aqueous [Hf(C2H3O2)2(H2O)4]²⁺, dodecahedral, singlet, ligand bound by 4 carboxyl O; ligand, in any protonation state: acetate by B3LYP-D4/C-PCM with no outer waters => shortest bond length from Hf to the ligand's carboxyl O 2.209 Å, longest bond length from Hf to the ligand's carboxyl O 2.237 Å, shortest bond length from Hf to water 2.194 Å, longest bond length from Hf to water 2.239 Å